Calculations on the gas-phase dissociative ionization e⁻ + Fe(CO)4(CNMe) → Fe(CO)3(CNMe) + CO⁺ + 2 e⁻ (CNMe: methyl isocyanide) with r2SCAN-D4//ωB97X-D3(BJ) (remark: the double hybrid and the other functionals disagree; a ground state's spin is unsure) yield a thermochemical threshold energy at 0 K of 15.73 eV.
Calculations on the gas-phase reaction GeH3(NH2) → GeH2 + NH3 with transition-state theory on ωB97M-V//PBE0-D3(BJ) (remark: not checked against measurements) yield a log10 of the high-pressure rate constant in s⁻¹ (200 °C) of -13.2, a log10 of the high-pressure rate constant in s⁻¹ (300 °C) of -8.5 and a log10 of the high-pressure rate constant in s⁻¹ (400 °C) of -5.2.
Calculations on oxygen vacancy in amorphous Ga2O3 (N = 180 atoms, sample 4) with HSE06 + transition-state theory with r2SCAN prefactors (remark: a learned potential made the glass; not checked against measurements; corrected for the glass's own relaxation; a lower path may be missing) yield a log10 of the defect's diffusivity in cm²/s (charge +2, at 100 °C) of -22.2, a log10 of the defect's diffusivity in cm²/s (charge +2, at 200 °C) of -17.7, a log10 of the defect's diffusivity in cm²/s (charge +2, at 300 °C) of -14.9 and a log10 of the defect's diffusivity in cm²/s (charge +2, at 400 °C) of -13.0.
Calculations on CH4 adsorbed at the bare (100) facet of MgO (molecular adsorbate, areal density 0.71 nm⁻²) with rev-vdW-DF2//r2SCAN+rVV10 yield an adsorption energy (negative if bound) of -0.12 eV.
Calculations on the gas-phase dissociative electron attachment e⁻ + RuCp(SiH3)(CO)2 → RuCp(CO)2 + SiH3⁻ with B2GP-PLYP-D3(BJ)//ωB97X-D3(BJ) (remark: not checked against measurements) yield a thermochemical threshold energy at 0 K of 2.11 eV.
Calculations on the gas-phase reaction Ru(cymene)(tmm) → Ru(cymene) + tmm (cymene: p-cymene, tmm: trimethylenemethane) with r2SCAN+rVV10//PBE0-D3(BJ) (remark: not checked against measurements; a species has a lower, rearranged form) yield a reaction enthalpy at 298 K of 483.9 kJ/mol.
With ωB97X-D3(BJ), we obtain for gaseous MoCl4(NEt2)⁻ (triplet, anion of: tetrachloro(diethylamido)molybdenum) a shortest Mo-Cl distance (center to ligand) of 2.331 Å, a longest Mo-Cl distance (center to ligand) of 2.408 Å, a Mo-N distance of 1.877 Å, a smallest Cl-Mo-Cl angle of 88 degrees, a largest Cl-Mo-Cl angle of 168 degrees and a smallest Cl-Mo-N angle of 96 degrees.
With r2SCAN-D4//ωB97X-D3(BJ), we obtain for the gas-phase dissociative ionization e⁻ + NbOBr → NbBr + O⁺ + 2 e⁻ (remark: not checked against measurements) a thermochemical threshold energy at 0 K of 21.22 eV.
Calculations on the reaction Hf(OtBu)4 → C16H35HfO4* + H* (by C-H scission; Hf(OtBu)4 = tetrakis(tert-butoxo)hafnium) at a full inhibitor layer of pyridine (bound by pyridine → C5H4N* + ½ H2; 4.7 per nm²) on bare copper(111) (1.48 nm² surface unit cell) with r2SCAN+rVV10 (remark: not checked against measurements; the inhibitors move aside, over an unknown barrier) yield a reaction energy (from the separated reactants to the adsorbed products) of 2.04 eV.
With DFT-r2SCAN, we obtain for an O atom (bonded to 2 In, 1 Ga and 1 Zn at 1.85 to 2.31 Å) in a-InGaZnO4 (cooling rate 3 K/ps) (defect-free quenched configuration #4) (remark: such values missed their lab check; a learned potential made the glass) a quadrupole coupling C_Q of ¹⁷O of 2.57 MHz and a field-gradient asymmetry η of 0.59.
With r2SCAN + T-matrix and Boltzmann transport, we obtain for the Ni interstitial in AlSb (uncharged defects at 1E20/cm3, 300 K, relaxation-time approx.) (remark: this method missed its lab check) a phonon frequency (below which 50% of the heat is carried) of 1.1 THz and a phonon mean free path (below which 50% of the heat is carried) of 490 nm.
Calculations on an O atom (bonded to 1 In, 1 Ga and 2 Zn; 3.79 Å from the defect) at an O vacancy holding one H (charge -1; as H on metal; the missing O was bonded to 2 In and 2 Zn; nearest metals Zn at 1.6 Å, In at 1.9 Å, Zn at 2.3 Å, In at 2.8 Å and Zn at 3.5 Å) in a-In–Ga–Zn–O with cation ratio In:Ga:Zn = 1:1:2 with HSE06 on r2SCAN geometries (remark: such values missed their lab check; a learned potential made the glass; metals trap two of the electrons, and in HSE06 such forms are almost never as stable as charge +1) yield a quadrupole coupling C_Q of ¹⁷O of 3.72 MHz.